cubic silicon (Si) in Fd3̄m, uniaxial deformation normal to the (110) planes, Poisson effect suppressed by r²SCAN -> length of the most stretched Si–Si bond at 15% tensile strain 2.564 Å, length of the most stretched Si–Si bond at 18% tensile strain 2.612 Å, length of the most stretched Si–Si bond at 21% tensile strain 2.660 Å, length of the most stretched Si–Si bond at 24% tensile strain 2.710 Å, length of the most stretched Si–Si bond at 27% tensile strain 2.765 Å, length of the most stretched Si–Si bond at 30% tensile strain 2.816 Å
MoSi2 in I4/mmm, C11b structure, under a constant hydrostatic tension of 2 GPa, in shear on (110) along [1-11], other stresses relaxed, stress and strain counted from the hydrostatic state by r²SCAN -> d(Si–Si) (most elongated Si–Si bond, shear strain γ = 17.5%) 2.886 Å, d(Si–Si) (most elongated Si–Si bond, shear strain γ = 21%) 2.938 Å, d(Si–Si) (most elongated Si–Si bond, shear strain γ = 24.5%) 2.990 Å, d(Si–Si) (most elongated Si–Si bond, shear strain γ = 28%) 3.038 Å, d(Si–Si) (most elongated Si–Si bond, shear strain γ = 31.5%) 3.075 Å
cubic cobalt disilicide (CoSi₂) in Fm3̄m, fluorite-type structure, under a constant hydrostatic pressure of 8 GPa, in shear on (001) along [110], other stresses relaxed, stress and strain counted from the hydrostatic state by r²SCAN -> d(Si–Si) (most elongated Si–Si bond, shear strain γ = 0%) 2.624 Å, d(Si–Si) (most elongated Si–Si bond, shear strain γ = 1.4%) 2.640 Å, d(Si–Si) (most elongated Si–Si bond, shear strain γ = 3.5%) 2.665 Å, d(Si–Si) (most elongated Si–Si bond, shear strain γ = 7%) 2.712 Å, d(Si–Si) (most elongated Si–Si bond, shear strain γ = 10.5%) 2.767 Å
WSi2 in I4/mmm, C11b structure, under a constant hydrostatic pressure of 8 GPa, in tension along [100], other stresses relaxed, stress and strain counted from the hydrostatic state by r²SCAN -> length of the most stretched Si–Si bond at 12.5% tensile strain 2.694 Å
orthorhombic titanium disilicide (TiSi₂) in Fddd, C54 phase, b < a < c, (001)[110] shear, all other stress components relaxed by r²SCAN -> d(Si–Si) (most elongated Si–Si bond, shear strain γ = 0%) 2.519 Å, d(Si–Si) (most elongated Si–Si bond, shear strain γ = 1.4%) 2.528 Å, d(Si–Si) (most elongated Si–Si bond, shear strain γ = 3.5%) 2.542 Å, d(Si–Si) (most elongated Si–Si bond, shear strain γ = 7%) 2.571 Å, d(Si–Si) (most elongated Si–Si bond, shear strain γ = 10.5%) 2.609 Å, d(Si–Si) (most elongated Si–Si bond, shear strain γ = 14%) 2.663 Å